Computed values

Q: What does PW91 give for the (100) face of Al$_{5}$Ni$_{2}$CoRh$_{2}$ (space group No. 12) (film thickness 11.7 Å)?
A: The work function φ is 4.1 eV.

Q: What does PBE give for a neutral Al vacancy in AlGaN$_{2}$ (space group No. 156) (supercell size: 36 atoms)?
A: The highest spin moment of any atom is 0.665 μ_B.